When an O vacancy with 2 N in place of 2 O beside it near the interface of amorphous SiO2 on amorphous InGaZnO4 (model 2) (6.6 Å into the amorphous InGaZnO4 from interface 1) is calculated with TASK (remark: one site in one model; one charge is only metastable; the glass itself may hold the carrier; the defect moves or rebonds away from this site; an unsure charge correction; the same calculation in HSE06 missed its lab check), the transition level above valence band of amorphous InGaZnO4 (+2/+1) is 3.19 eV.